crystal  case  theory  remark  result
IrCp(CO)2 adsorbed on Ir(111) precovered with 1.2 (Cp) per nm²  1.61 nm² cell  optB88-vdW//rev-vdW-DF2  the same calculation in rev-vdW-DF2 missed its lab check on clean surfaces; an adsorbate's ring lies on the surface, and has nearly left its metal  adsorption energy, with more negative values meaning stronger binding -3.29 eV; coverage-induced change in adsorption energy from the clean surface (positive if weaker) 0.16 eV
CH3-precovered Ru(0001) (5.9 CH3 per nm²) with adsorbed SiH(CH3)3  1.02 nm² cell  rev-vdW-DF2  this method missed its lab check on clean surfaces; an adsorbed state may be short-lived  adsorption energy, with more negative values meaning stronger binding -0.51 eV
AlMe2(OiPr) adsorbed on amorphous HfO2 with 6.7 F per nm²  coverage 0.84 per nm², intact  r²SCAN+rVV10  not checked against measurements; one small patch, and a learned potential made the glass; counts from the monomer, though the vapour can be largely dimers; the surface is metastable, as it has a lower form  E_ad (negative values indicate attraction to the surface) -2.85 eV
Rh(acac)(cod) adsorbed on Rh(211) precovered with 5.6 Al per nm²  1.78 nm² cell, acac: acetylacetonate, cod: 1,5-cyclooctadiene  optB88-vdW//rev-vdW-DF2  the same calculation in rev-vdW-DF2 missed its lab check on clean surfaces; it may split as it lands  adsorption energy, with more negative values meaning stronger binding -3.40 eV
CH3CH(CH3)OH adsorbed on Mo(110) precovered with 1.1 PhMe per nm²  1.75 nm² cell  rev-vdW-DF2  this method missed its lab check on clean surfaces  adsorption energy, with more negative values meaning stronger binding -0.91 eV